First-principles data

Crystal  Space group  Method  Result
Sc2Ir5Sb  Pbam  r²SCAN  mean Bader charge (Sc) 1.64 e; mean Bader charge (Ir) -0.75 e; mean Bader charge (Sb) 0.48 e
Au2CuAl  Fm-3m  r²SCAN  colour CIELAB (L*) 79; colour CIELAB (a*) 10; colour CIELAB (b*) 1; colour CIELAB (C*) 10
Ga₅Ru₆Cr  Cmmm  r²SCAN  mean Bader charge (Cr) 0.96 e; mean Bader charge (Ru) -0.58 e; mean Bader charge (Ga) 0.51 e
SnNpLi₂Cl₈  P-1  r²SCAN+rVV10  site moments (Np) 2.86 μB